DFT results

Calculations on Cu at the Ga position paired with N at the As position (CuGa–NAs) in zinc-blende gallium monoarsenide in F-43m with DFT-HSE06 yield a complex binding energy for E_F at the VBM (isolated defects minus complex) of 0.17 eV, a complex binding energy for E_F at midgap (isolated defects minus complex) of 0.27 eV, a complex binding energy for E_F at the CBM (isolated defects minus complex) of 0.27 eV and a complex binding energy for neutral defects (isolated defects minus complex) of 0.17 eV. With DFT-HSE06, we obtain for an interstitial H atom (H_i) in BaTi4O9 (BT4) in Pmmn a PL FWHM (300 K, hole capture, initial charge 0) of 0.72 eV. With DFT-r2SCAN, we obtain for the (0001) face of ScAl3 (scandium trialuminide) in R-3m (top layer ScAl3, then ScAl3) an out-of-plane displacement of outer scandium atoms (positive away from the slab centre) of -0.01 Å and an out-of-plane displacement of outer aluminum atoms (positive away from the slab centre) of 0.16 Å. Calculations on Si at the Al position (SiAl) in AuAlSe2 in Ibam (defect formation energy minimized over growth conditions) with r²SCAN+rVV10 with HSE06 band edges yield a ΔH_f (E_F = E_VBM + E_g/2) of 1.60 eV. Calculations on the (110) face of LiMg2Tl in Fm-3m (top layer LiMg2Tl, then LiMg2Tl) with DFT-r2SCAN yield an out-of-plane displacement of outer lithium atoms (positive away from the slab centre) of 0.43 Å, an out-of-plane displacement of outer magnesium atoms (positive away from the slab centre) of 0.05 Å and an out-of-plane displacement of outer thallium atoms (positive away from the slab centre) of 0.15 Å. With r²SCAN with HSE06 band edges, we obtain for Pb at the Bi position (PbBi) in Bi2In4S9 in P-3c1 (defect formation energy minimized over growth conditions) a formation energy in the -1 charge state with the Fermi level at the valence band maximum of 1.31 eV. With DFT-r2SCAN, we obtain for a neutral Sn vacancy defect (VSn) in SnNb2O6 (tin niobate) in C2/c (Sn-rich chemical potentials) a total magnetic moment change ΔM of 0.0 Bohr magnetons. With r²SCAN with HSE06 band edges, we obtain for Sn on In's site in In3AlO6 in R-3 (in the growth that favours it most) (remark: further charges may be stable) a formation energy in the +1 charge state with the Fermi level at the valence band maximum of -2.88 eV and a formation energy in the 0 charge state with the Fermi level at the valence band maximum of 0.42 eV. Calculations on MgAlC in R-3m with r²SCAN+rVV10 yield an energy per unit area required to peel a layer from the bulk of 161.4 meV/Å², an exfoliation energy per atom of 262 meV per atom, an exfoliation energy relative to a lower-energy bulk stacking of 172.2 meV/Å², a Fermi-level DOS of the isolated layer of 0.58 per eV per atom and a work function of the layer of 4.62 eV. Calculations on a neutral O vacancy defect (VO) in Sr2CaWO6 in P2_1/c (4e site (0.36, 0.03, 0.27), under O-rich conditions) with DFT-r2SCAN yield an unrelaxed formation energy E_f of 6.73 eV and a total magnetic moment change ΔM of 0.0 Bohr magnetons. Calculations on the (100) surface of CuWO4 in P-1 (ending in O over O, CuW, O, O and O, from the bulk band edges) with DFT-HSE06 yield a conduction band minimum below the vacuum level of 4.76 eV. Calculations on the (0001) face of CaAg4Sb2 in R-3m (top layer Ag, then Ag and Sb) with DFT-r2SCAN yield a vacuum work function of 3.57 eV. Calculations on P at the S position (PS) in β-gallium monosulfide in P6_3/mmc (defect formation energy minimized over growth conditions) with r²SCAN+rVV10 with HSE06 band edges yield a ΔH_f (E_F = E_VBM + E_g/2) of 0.90 eV. Calculations on the (100) face of AgGeNbO5 in C2/c (top layer O, then O and AgGeNbO, from the bulk band edges) with DFT-HSE06 yield an ionization energy of 6.67 eV. With r²SCAN+rVV10 with HSE06 band edges, we obtain for N at the Sb position (NSb) in wurtzite aluminium antimonide in P6_3mc a zero-phonon line (ZPL) for hole capture at q = -1 of 1.26 eV, a relaxation energy for hole capture in charge state -1 of 0.06 eV, an emission peak energy for radiative hole capture in charge state -1 of 1.20 eV and a PL FWHM (300 K, hole capture, initial charge -1) of 0.13 eV. With DFT-r2SCAN, we obtain for the (01-12) face of Ta7Fe6 in R-3m (top layer half a layer of Ta, then Ta and Fe) a vacuum work function of 3.99 eV. With DFT-HSE06, we obtain for the (100) face of rutile cobaltous fluoride (top layer F, then Co, from the bulk band edges) an ionization energy of 8.23 eV. With r²SCAN+rVV10, we obtain for Bi3Se4 in R-3m a layer strain upon isolation from the bulk of -0.5 %, a stacking period per layer in the parent crystal of 12.57 Å and a nearest atom-pair distance across the interlayer gap of 3.65 Å. Calculations on the (010) face of Pr3AsS5Cl2 in Cc (top layer 2 Cl, then 3 Pr, As and 2 S) with DFT-r2SCAN yield a surface energy per unit area of 0.54 J/m². Calculations on interstitial O in SbP5O14 in Pnma with r²SCAN with HSE06 band edges yield a ZPL (e⁻ capture at q = 0) of 4.39 eV, a structural relaxation energy after a defect of charge 0 captures an electron of 4.17 eV, an average phonon energy for electron capture in charge state 0 of 66 meV, a Huang–Rhys factor (lower bound) for electron capture in the 0 charge state of 63.5 and a classical activation energy for non-radiative electron capture by a centre of charge 0 of 0.00 eV. Calculations on the (11-20) surface of HgCdTe2 in R3m (ending in HgCdTe2 over HgCdTe2, from the bulk band edges) with DFT-HSE06 yield a conduction band minimum below the vacuum level of 4.84 eV. With r²SCAN+rVV10 with HSE06 band edges, we obtain for a Mg vacancy defect (VMg) in K2Mg2AsP in P4mm (defect formation energy minimized over growth conditions) a formation energy in the -1 charge state with the Fermi level at the valence band maximum of 2.88 eV and a formation energy in the -2 charge state with the Fermi level at the valence band maximum of 3.86 eV. Calculations on As vacancy in MgHgSn2As4 in I-4 (in the growth that favours it most) with r²SCAN+rVV10 with HSE06 band edges (remark: further charges may be stable) yield a formation energy in the +1 charge state with the Fermi level at the valence band maximum of 1.67 eV, a formation energy in the 0 charge state with the Fermi level at the valence band maximum of 1.65 eV and a formation energy in the -1 charge state with the Fermi level at the valence band maximum of 2.10 eV. Calculations on the (021) face of Sr2VN3 in C2/c (top layer Sr, then N, Sr (out of SrN), N (out of SrN), V, N and SrN, from the bulk band edges) with DFT-HSE06 yield an ionization energy of 2.97 eV. With DFT-HSE06, we obtain for the (101) face of stannite-type CuZn2InS4 (top layer half a layer of Cu, then S, from the bulk band edges) an ionization energy of 6.18 eV. Calculations on the (001) face of NiPt3 in I4/mmm (top layer NiPt, then 2 Pt) with DFT-r2SCAN yield a vacuum work function of 5.35 eV. With r²SCAN+rVV10, we obtain for Li2B2O4(OH)4 in P2_1/c an energy per unit area required to peel a layer from the bulk of 38.2 meV/Å², an exfoliation energy per atom of 46 meV per atom, an ionization potential (IP) of the isolated layer of 6.38 eV, a monolayer electron affinity of 1.83 eV and a layer thickness z_max − z_min from atomic coordinates of 5.41 Å. Calculations on the (10-11) face of D019 WIr3 in P6_3/mmc (top layer 2 Ir, then WIr) with DFT-r2SCAN yield a vacuum work function of 4.89 eV. Calculations on a random alloy of CuIn0.9Al0.1Te2 in I-42d with DFT-HSE06 yield a calculated band gap including spin-orbit coupling of 0.95 eV and a calculated bandgap bowing coefficient b of 0.23 eV. With DFT-r2SCAN, we obtain for Sc at the Hf position paired with W at the Hf position (ScHf–WHf) in HfZrO4 (hafnium zirconate) in Pc (ordered mixed crystal) (remark: some electrons of Sc_Hf–W_Hf(-4) may be the host's own; some electrons of Sc_Hf–W_Hf(-5) may be the host's own) a (5−/4−) CTL above the VBM of 4.65 eV. With DFT-r2SCAN, we obtain for the (001) surface of NdNi2Si2 in I4/mmm (ending in Si over 2 Ni) a vacuum work function of 4.77 eV. With r²SCAN+rVV10, we obtain for Li2SeI6 in R-3 a calculated electronic band gap of 1.78 eV.